Computed values

According to r2SCAN+D3(BJ), a neutral Zn-on-Mg antisite (ZnMg) in Ca₂Mg₃Zn (R3̄m, No. 166) (24 atoms/cell) has a density of states within about 0.4 eV of the Fermi energy of 0.591 states/eV per atom.

At the GGA-PBEsol level, an O-for-N substitution (ON) in Y₂PtN₂ (I4/mmm, No. 139) (sublattice concentration 1/10) shows a density of states within about 0.4 eV of the Fermi energy of 0.173 states/eV per atom.